First-principles data

Formula  System  Method  Remark  Hf IAO charge (ground state) [e]
a-HfO2 on a-Al2O3  Hf atom (bonded to 6 O at 1.99 to 2.25 Å; 5.1 Å into the amorphous HfO2 from the interface) in a stack  HSE06  one small model of the interface  1.54